First-principles data

At the PBEsol level, an Y6BiSe5(010) slab (C2/m) (18.4 Å film) shows a density of states within about 0.2 eV of the Fermi level of 0.460 states/eV per atom.

At the GW (G0W0 from r²SCAN) level, substitutional As on the S site (As_S) (site 2 of 3) in Cd6S5Se (P1) (1 in 15) shows a calculated widest gap near the Fermi level of 0.637 eV and a calculated gap between filled and empty levels of 0.609 eV.

According to HSE06, Zr4Rh4Sb3As (P-43m) has a volume of 20 Å³/atom.

According to r²SCAN+SOC, a neutral Pd interstitial in LaY3Pd12 (P4/mmm) (32-atom cell, from the pure elements) (remark: doubtful: it includes the strain energy of another functional's geometry) has a formation energy of 1.5 eV.

At the r2SCAN level, Hf3B2 (P4/mbm) shows a density of states within about 0.4 eV of the Fermi level of 0.783 states/eV per atom.

According to HSE06, NiAs-type MgSe has a calculated widest gap near the Fermi level of 3.354 eV and a calculated gap between filled and empty levels of 3.354 eV. Measurements on MgSe (zinc blende, F-43m) find a band gap of 4.05 eV (300 K).

According to r2SCAN, MgCd7Ga (Fmm2) has a density of states within about 0.4 eV of the Fermi level of 0.331 states/eV per atom, a highest zone-centre vibration of the computed cell of 190.8 cm⁻¹ and an energy of mixing from MgCd8 and MgGa8 in the I4/mmm structure of 10.81 meV/atom.

At the PET-OMAD-S (machine-learned potential) level, a neutral Ge self-interstitial (Ge_i) in ordered Sn0.5Ge1.5C (P3m1) (24-atom cell, from the pure elements) shows a formation energy of 3.7 eV.

According to GW (G0W0 from PBE), Ag2B2SSe3 (P1) has an onset of strong absorption (10 per μm) of 3.263 eV, a reflectance at 589 nm of 24.75 %, a refractive index at 589 nm of 2.981, an extinction coefficient at 589 nm of 0.000, a refractive index at 193 nm of 2.163 and an extinction coefficient at 193 nm of 1.947.

At the r²SCAN+rVV10+SOC level, substitutional Bi on the Ta site (Bi_Ta) in TaPd (P4/nmm) (1 in 16) shows a density of states within about 0.4 eV of the Fermi level of 0.505 states/eV per atom.

At the LDA level, Sc6N5 (C2/m) shows a density of states within about 0.4 eV of the Fermi level of 0.264 states/eV per atom.

According to PBEsol, MoInO4 (Cmmm) has a volume of 12 Å³/atom.

At the vdW-DF2 level, the (001) surface of Au6CuAl2 (Fmmm) (18.6 Å film) shows a density of states within about 0.2 eV of the Fermi level of 0.287 states/eV per atom.

At the r2SCAN level, a neutral Ru-on-Fe antisite (Ru_Fe) (next to 4 Fe and 4 Ru) in RuFe2Ga (F-43m) (32-atom cell) shows a density of states within about 0.4 eV of the Fermi level of 0.717 states/eV per atom, a spin polarisation near the Fermi level of -41.18 %, a net spin moment of the cell of 46.58 μB and a largest spin moment on one atom of 2.930 μB.

According to HSE06, CuMoO4 (Cmcm) (remark: doubtful: it includes the strain energy of another functional's geometry) has a formation energy of -1.5 eV/atom. Experimentally, CuMoO4 (P-1) has a formation enthalpy of -225 kcal/mol (298 K).

According to rVV10, a sheet of HfSn2S4Se2 (C2/m) (2 layers) has an ionization energy of 6.2 eV.